DFT (PBE) run on Hf2Mo2C3N (R3m) finished: calculated band gap = 0.0 eV
r2SCAN meta-GGA run on ordered Sn0.0625Ge0.1875Si0.75 (No. 160), (0001) in-plane biaxial strain of +1.5% finished: volume = 22 A^3/atom
GFN1-xTB (tight binding) run on ordered Sn0.5Ge0.5 (No. 186) finished: volume = 28 A^3/atom
r2SCAN+D4 run on SrH4O3 (No. 26), (100) in-plane biaxial strain of +1.6% finished: calculated band gap = 5.0 eV
DFT (PBE) run on GeNiSi (No. 216), (001) in-plane biaxial strain of -2% finished: electronic DOS in a window of about ±0.2 eV centered on the Fermi energy = 0.339 states/eV per atom, average Fermi velocity = 7.383 10⁵ m/s, E_strained − E_unstrained = 4.948 meV atom⁻¹, mean in-plane stress (negative in compression) = -2.885 GPa
LAK run on Mg3Sb2 (No. 164) finished: calculated minimum direct energy gap = 1.735 eV
PBE+D3(BJ) run on Hf2TiS6 (P-3m1), -0.8% biaxial strain in the (0001) plane finished: lattice constant a = 3.502 Å, lattice parameter c = 17.07 Å, density = 5.471 g/cm3, average nearest-neighbour interatomic distance = 2.491 Å, d_min(Ti–first shell) = 2.442 Å, maximum distance from Ti to its first-shell neighbors = 2.442 Å
DFT (PBEsol) run on hexagonal ZnSe finished: lowest optical-branch frequency at the BZ center (negative for an imaginary mode) = 53.27 cm^-1
Stillinger-Weber (force field) run on ordered ZnSe0.5Te0.5 (No. 156), -2.4% [0001] uniaxial strain finished: E_strained − E_unstrained = 3.923 meV atom⁻¹, σ (uniaxial, tension positive) = -2.032 GPa
r2SCAN meta-GGA run on BaSrSn2S6 (No. 44) finished: calculated minimum direct energy gap = 0.321 eV
DFT-LDA run on half-Heusler MgAuSn finished: electronic DOS in a window of about ±0.2 eV centered on the Fermi energy = 0.332 states/eV per atom, average Fermi velocity = 10.21 10⁵ m/s
DFT (PBEsol) run on ordered Hf0.5Zr0.5S2 (No. 164) finished: calculated minimum direct energy gap = 1.396 eV
PET-MAD-S 1.6 (machine-learned potential) run on Al7InN4P4 (No. 8), (010) in-plane biaxial strain of +1% finished: E_strained − E_unstrained = 2.423 meV atom⁻¹, mean in-plane stress (negative in compression) = 2.493 GPa
DFT (PBE) run on GeSnO4 (Cmmm), on the lattice of GeTiO4 finished: mean electronic dielectric constant ε_∞ = 4.202, orientationally averaged refractive index in the long-wavelength limit = 2.050
DFT (PBE) run on CoNiCu2 (No. 44) finished: electronic DOS in a window of about ±0.2 eV centered on the Fermi energy = 0.985 states/eV per atom, average Fermi velocity = 2.604 10⁵ m/s, spin polarisation of the electronic states near the Fermi level = -64.70 %, highest spin moment of any atom = 1.588 μB
DFT (PBE) run on Nb2B (No. 164), constrained to the Nb2C lattice finished: calculated band gap = 0.0 eV